Calculated properties

- near-interface O vacancy in the nitrided SiO<sub>2</sub>/4H-SiC system on the polar (0001) and (000-1) faces, SiO<sub>2</sub>/Si-face 4H-SiC(0001) after nitridation, within the amorphous SiO<sub>2</sub> layer 2.0 Å from interface 1, bonded neighbors of the site: 2 Si: TASK (remark: one site in one model; the carrier is trapped on other atoms nearby; its rebonding leaves an atom further out short of a bond; the same calculation in HSE06 missed its lab check) effective correlation energy U (charge +1) 1.01 eV
- adsorbed MoCl<sub>5</sub> on hydroxylated bixbyite-type Y<sub>2</sub>O<sub>3</sub>(111), 3.1 bridging OH/nm², coverage 0.52 per nm², reacted: split into MoOCl4 (with O from the surface, on Y) and Cl (on Y), 1 Mo-Cl bond opened: HSE06-D3//r²SCAN+rVV10 (remark: not checked against measurements; other products may be lower) reactive adsorption energy from the gas (negative if exothermic) -4.98 eV
- splitting of the silicon–chlorine bond of Si(SiH<sub>3</sub>)<sub>3</sub>–Cl (a cluster mimicking silicon etched with a halogen) by OH⁻ in water, 1 M etchant, +6 explicit H2O, direct reaction, no adduct formed: ωB97M-V/C-PCM//B3LYP-D4 (remark: this method missed its lab check; the change with temperature is unreliable; rough, as its top isn't a saddle) log10 of the Eyring rate per bond in s⁻¹ (80 °C, 1 mol/L of etchant) 6.7
- the reaction Ir(C2H4)2(Cp)* → Ir(cyclo[CCHCHCHCH])(C2H4)2* + H* on Ir(211) precovered with 7.7 O per nm², 1.82 nm² cell: harmonic transition-state theory on optB88-vdW//rev-vdW-DF2 (remark: the same calculation in rev-vdW-DF2 missed its lab check on clean surfaces' barriers; any barrier to entering the layer is left out; may be too fast, as any rise to the separated fragments isn't counted) log10 of the reaction probability per collision from the gas (300 °C, if the layer doesn't block it) 0.0
- clean h-La<sub>2</sub>O<sub>3</sub>(0001) surface, surface O atom (bonded to 3 La, and to C of the adsorbate; 0.4 Å above the adsorbate-free surface's top heavy atom) beside intact adsorbed hexafluoroacetylacetone (enol), adsorbate coverage of 0.83 per nm²: r²SCAN on r²SCAN+rVV10 geometries (remark: a little less sure, as it converged slowly) Bader charge of O (with the core hole, counting its charge) -0.76 e
- hydroxylated m-HfO<sub>2</sub>(-111) surface (OH coverage: 2.3 nm⁻² terminal, 2.3 nm⁻² bridging), band of the bend of OH bonded to Hf (one mode per cell) at the reacting site before the step O-H* + InMe3 → O-InMe2* + CH4, simulation cell of 1.3 nm²: GGA-PBEsol (remark: not checked against measurements; rough, from few k-points) infrared intensity (per cell, summed over both in-plane directions) 86 km/mol
- zinc-blende GaP (F-43m), S on P's site next to a vacancy of Ga, charge -1, spin 1/2, about Cs symmetry, nucleus: P with 3 Ga at 2.33 to 2.37 Å, with the most spin, mean of 2 alike: r²SCAN on HSE06 geometries (remark: the isotropic part lacks core polarization) isotropic ³¹P hyperfine coupling a 485 MHz, axial ³¹P hyperfine coupling b (A∥ = a + 2b) 105 MHz
- the reaction SiH2I2* → SiHI2* + H* on Si-terminated Mo3Si(110) precovered with 17.0 O per nm², 1.35 nm² cell: harmonic transition-state theory on RPBE//rev-vdW-DF2 (remark: the layer has a lower arrangement that the search missed; the barrier may be too high, as the path starts above the reactants' lowest state; the saddle has no imaginary mode on a rigid slab; the surface itself rearranges; counts from the reactant's rearranged layer; the top may be too high, as its layer is in a higher form than the reactant's; the search may have missed a lower arrangement of the layer; may include a further rebuilding of the surface; any barrier to entering the layer is left out; the saddle is mainly another motion than the bond's breaking) log10 of the reaction probability per collision from the gas (300 °C, if the layer doesn't block it) -15.1
- single Pt atom on suspended pristine single-layer 1H-MoS<sub>2</sub>, 6% biaxial tension applied: r²SCAN+rVV10 (remark: this method missed its lab check) binding energy (at its deepest site, against the free atom, positive if bound) 3.54 eV, energy relative to the free atom (at the transition state for passing through) -2.46 eV, energy relative to bulk Pt (at its deepest site) 2.57 eV, energy relative to bulk Pt (at the transition state for passing through) 3.65 eV
- rupture of the Al–O linkage of Al(OH)<sub>2</sub>(H<sub>2</sub>O)–OSi(OH)<sub>3</sub> (a molecular model of aluminum silicate) on reaction with HF in water, 3 additional explicit waters, etchant concentration 1 mol/L, via initial coordination of the entering group to the metal: DLPNO-CCSD(T)/CBS//B3LYP-D4 plus ωB97M-V/SMD solvation (remark: this method missed its lab check; includes the metal's uptake of water; the metal may hold too few waters; forms with a further bridge, which can be much lower, were left out) Gibbs energy of the reactant complex relative to the separated reactants (25 °C) -8.4 kJ/mol, Gibbs energy of the second transition state relative to the separated reactants (H transfer, 25 °C) -17.3 kJ/mol
- amorphous In-Zn oxide (In:Zn = 5:1), O atom (neighbours Zn at 2.05 Å (which has 4 O), In at 2.09 Å (6 O), In at 2.09 Å (6 O), In at 2.19 Å (6 O)), defect-free, quenched sample 2, 1 eV broadening, energy scale calibrated to ZnO's measured peak: LAK with a full core hole on r²SCAN geometries (remark: not checked against measurements; a learned potential made the glass) peak cross-section of the O K-edge absorption (1st of 3 peaks) 0.94 Mb, peak cross-section of the O K-edge absorption (2nd of 3 peaks) 0.60 Mb, peak cross-section of the O K-edge absorption (3rd of 3 peaks) 0.59 Mb
- bare Cu(111) slab, surface Cu atom (bonded to 9 Cu, and to C and Ni of the adsorbate; 0.1 Å above the adsorbate-free surface's top heavy atom; one of 3 alike) beside intact adsorbed Ni(CO)4, adsorbate coverage of 1.14 per nm²: r²SCAN+rVV10 shortest bond length Cu-Cu 2.50 Å, longest bond length Cu-Cu 2.62 Å, bond length Cu-C (to the adsorbate) 1.95 Å, bond length Cu-Ni (to the adsorbate) 2.54 Å
- pristine p(2×2)-reconstructed Ge(100) with buckled dimers, Si atom (bonded to H and 3 C) of intact adsorbed SiHMe3, adsorbate coverage of 0.78 per nm²: r²SCAN+rVV10 bond length Si-H 1.56 Å, shortest bond length Si-C 1.85 Å, longest bond length Si-C 1.86 Å, height above the adsorbate-free surface's top heavy atom 2.2 Å
- amorphous SiO<sub>2</sub> surface with 4.1 fluorine atoms per square nanometer, etch step (*O)3SiF + CHF3(g) → (*O)2SiF2 + *OCHF2 (CHF3 breaking the Si-O back bond), Si site, starting coordination 1 F (1.56 Å) + 3 O (1.61, 1.62, 1.64 Å), rupture of the 1.64 Å bond, lateral cell area 1.45 nm²: r²SCAN+rVV10 (remark: not checked against measurements; one patch of a glass that a learned potential made; one site of one small amorphous model; the surface is metastable, as it has a lower form) adsorption energy before reaction (negative if bound) -0.40 eV, reaction energy (from the separated reactants to the product) -1.35 eV, reaction energy (from the separated reactants to the product, at the best site found) -1.42 eV
- HfZrO4 (Pc), La on Hf's site next to a vacancy of O, polar orthorhombic phase, Hf and Zr in alternate (001) planes, charge +2, spin 1/2, on the O site with 2 Hf and 1 Zr at a mean 2.11 Å, about C1 symmetry, nucleus: Hf with 7 O at 2.09 to 2.20 Å, 2.14 Å from the atom with the most spin: PBEsol on HSE06 geometries (remark: the defect's images may have set the spin's place) net spin on the atom (in its Voronoi cell) -0.007 electrons
- one Cl guest atom on free-standing monolayer h-BN containing a four-atom pore (one N site and its three neighbours) whose 6 rim atoms each bear one H: r²SCAN+rVV10 (remark: barely checked against measurements) binding energy (at its deepest site, against the free atom, positive if bound) 0.90 eV, energy relative to ½ Cl2 (at its deepest site) 0.39 eV, energy relative to an adatom on the pristine sheet (at its deepest site) -0.26 eV